Simulation summary

| Crystal | System | Functional | Remark | Mean energy E_d − E_v of the S-derived d level within the conduction band [eV] | Energy above the valence band edge of the bottom of the conduction-band S d level [eV] | top of the S-derived d level resonant in the conduction band, referenced to E_v [eV] | Occupancy of the S d level in the conduction band [%] | S character of the S d level in the conduction band [%] |
|---|---|---|---|---|---|---|---|---|
| cubic BN (F-43m) with S on 6.25% of the N sites (5.3×10²¹ cm⁻³) | periodic array of neutral dopants, at the undoped r2SCAN lattice, no spin-orbit coupling | HSE06 on r2SCAN geometries | not checked against measurements | 8.46 | 8.26 | 8.74 | 0.0 | 33 |